DFT results

We ran rev-vdW-DF2 on Al(iPr-amd)Cl2 adsorbed on Al/Cu-terminated η2-CuAl(001) (axes b < c < a) (iPr-amd: N,N'-diisopropylacetamidinate) and found that its longest intra-adsorbate Al-N bond length is 2.15 Å, its longest intra-adsorbate C-N bond length is 1.51 Å and its longest intra-adsorbate Al-Cl bond length is 2.53 Å.